We ran rev-vdW-DF2//r²SCAN+rVV10 on the reaction O-H* + Ru(dmpd)2 → O-Ru(dmpd)* + Hdmpd (Ru(dmpd)2 = bis(2,4-dimethylpentadienyl)ruthenium) at a full inhibitor layer of acetic acid (bound by AcOH + OH* → C2H3O2* + H2O; 3.4 per nm²), less one molecule per cell, on amorphous SiO2 film surface with an areal OH density of 4.1/nm² (1.45 nm² supercell) (remark: not checked against measurements; a lower path may exist; a spectator ligand has slipped on or left its metal; an unconfirmed saddle; one patch of a glass that a learned potential made; the slab has a lower form) and found that its apparent barrier (transition state vs. separated reactants) is 1.36 eV, its activation energy Ea referenced to the adsorbed state is 2.07 eV and its inhibitor-induced shift in transition-state energy (inhibited minus uninhibited surface, each at its best site) is 1.18 eV.